DFT results

PtCaP (space group P-3m1, trigonal), neutral point defect V_Ca, 54-atom host supercell, chemical potentials taken from the elemental phases | TM (remark: doubtful: it includes the strain energy of another functional's geometry) | formation energy E_f: 3.98 eV
Mo₃Ta₂ (space group P4/mmm, tetragonal) | MACE-MPA-0 (machine-learned potential) | shear modulus (VRH average): 90.27 GPa | Hill-averaged Young's modulus: 245.0 GPa | c11: 488.9 GPa | c12: 181.0 GPa | c13: 183.0 GPa | c33: 495.2 GPa
YLa₄Mg₃ (space group P4/mmm, tetragonal), point defect Ba_La (13-fold site), 1-in-16 replacement | BEEF-vdW | DOS within ~0.4 eV of E_F: 1.295 states/eV per atom
In₃Hf₅ (space group P6₃/mcm, hexagonal), point defect Zr_Hf (8-fold site), 1-in-20 replacement | PBEsol | DOS within ~0.4 eV of E_F: 0.866 states/eV per atom
orthorhombic BeSiN2 (space group Pna21), Sn substituting for Si, 1 in 8 | r²SCAN+rVV10 (remark: doubtful: the cell isn't fully relaxed) | substitution energy E_sub: 4.56 eV
ZrHf₂S₂Se₄ (space group C2/m, monoclinic) | rVV10 | harmonic mean of the directional hole effective masses: 0.510 m0 | shear modulus (VRH average): 23.32 GPa | Hill-averaged Young's modulus: 57.62 GPa | ν_H: 0.235
W₂Ti (space group I4/mmm, tetragonal) | HSE12s | calculated VBM–CBM gap: 0.00 eV
TiZr₂GeO₈ (space group Cmm2, orthorhombic), neutral point defect Ge_Zr (site 1 of 2), simulation box of 24 atoms | HSE06 | average outward movement of the atoms coordinating the defect site: -0.131 Å | maximum host-atom displacement: 0.198 Å
In₆Zr (space group Fm-3m, cubic), neutral point defect Heᵢ, simulation box of 28 atoms | TASK | DOS within ~0.4 eV of E_F: 0.467 states/eV per atom
Co₃Rh (space group Pm-3m, cubic), (311) surface plane, thickness t = 6.5 Å | r2SCAN | E_vac − E_F: 4.56 eV
Pd₂P (space group Fm-3m, cubic), (111) surface plane, thickness t = 16.3 Å | BEEF-vdW | DOS within ~0.2 eV of E_F: 0.619 states/eV per atom
Sn₃Ge₇Si₆ (space group Cm, monoclinic), neutral point defect V_Sn (site 2 of 3), simulation box of 32 atoms | r²SCAN+SOC | DOS within ~0.4 eV of E_F: 0.161 states/eV per atom
Sn₃PdBa, (100) film, ~10 Å thick | HISS+SOC | E_vac − E_F: 3.92 eV
Al₃GaIn₂P₆ (space group C2, monoclinic), point defect Si_In (site 1 of 2), 1-in-6 replacement | HSE06 | calculated widest gap in the density of states around E_F: 1.998 eV | calculated occupied-unoccupied gap: 0.000 eV
NiBe₃Mg₃O₈ (space group C2/m, monoclinic) | AK13 (remark: doubtful) | electron effective mass: 1.29 m0
FeCaSbO₅ (space group C2/c, monoclinic) | r²SCAN+rVV10 | calculated widest gap in the density of states around E_F: 2.152 eV | calculated occupied-unoccupied gap: 2.152 eV
PdTi (space group P4/mmm, tetragonal), (110) surface plane, thickness t = 9.9 Å | SCAN+rVV10 | calculated VBM–CBM gap: 0.00 eV
In₂ScRbCl₆ (space group R3, rhombohedral), neutral point defect Sc_In (site 2 of 2), simulation box of 40 atoms | LDA | calculated widest gap in the density of states around E_F: 2.882 eV | calculated occupied-unoccupied gap: 0.000 eV
BiMoO₄ (space group Pnc2, orthorhombic) | HSE06 | DOS within ~0.4 eV of E_F: 0.013 states/eV per atom | max. atomic spin moment m_s: 0.555 μ_B
LiNaTe (space group P4/nmm, tetragonal), (100) surface plane, thickness t = 9.0 Å | WC | conduction band minimum below the vacuum level: 2.46 eV
AlCoU (space group P-62m, hexagonal), point defect Ga_Al, 1-in-9 replacement | PBEsol | DOS within ~0.4 eV of E_F: 1.574 states/eV per atom | spin polarization P close to the Fermi level: 36.58 % | net magnetic moment of the simulation cell (spin only): 8.955 μ_B | max. atomic spin moment m_s: 0.994 μ_B
TiSc₄N₄ (space group I4/m, tetragonal), point defect W_Sc, 1-in-16 replacement | PBEsol | DOS within ~0.4 eV of E_F: 0.400 states/eV per atom
Nb₇TaN₄ (space group P3m1, trigonal), point defect O_N (site 2 of 4), 1-in-16 replacement | SevenNet-0 (machine-learned potential) | substitution energy E_sub: 0.03 eV
Pd₅FeSb (space group P4/mmm, tetragonal), neutral point defect Fe_Pd (10-fold site), simulation box of 28 atoms | PBEsol | average outward movement of the atoms coordinating the defect site: -0.033 Å | maximum host-atom displacement: 0.111 Å